First-principles data

DFT-HSE06 predicts that Sb on the Te site (next to 3 Cd and 1 Zn) in cadmium zinc telluride Cd$_5$ZnTe$_6$ in I222 (1 in 12) has a computed largest spacing between adjacent energy levels near the Fermi level of 0.812 eV and a computed energy gap between occupied and unoccupied states of 0.000 eV.